DFT results

Task: estimate the ωB97M-V/SMD//B3LYP-D4 result for the aqueous cleavage of the Si-O bond of SiF3-OSiH3 (a cluster model of SiO2) by F⁻ (6 further explicit waters, etchant at 1 mol/L, associative path) (remark: this method missed its lab check).
Answer: ΔG of the product complex vs. separated reactants (25 °C) -33.4 kJ mol⁻¹

Q: What does r²SCAN-D4/SMD//B3LYP-D4 give for the aqueous cleavage of the Si-O bond of Si(OH)2-O in the ring Si(OH)2O(Si(OH)2O)3 (a cluster model of SiO2) by water (helped by H3PO4) (3 extra explicit H2O, [etchant] = 1 M, associative pathway) (remark: this method missed its lab check)?
A: The ΔG of the product complex vs. separated reactants (25 °C) is 2.1 kJ mol⁻¹.